Neutral V_Cu in AlCu [No. 123] (biaxially strained by +1.5% in the (001) plane, cell of 32 atoms) was studied in PBEsol, where its N(E) within ~0.4 eV of EF equals 0.299 states/eV per atom.

Within WC, the (11-20) surface of BaPbSSe [R3m] (9.0 Å film) is found to have a valence band maximum below the vacuum level of 3.85 eV.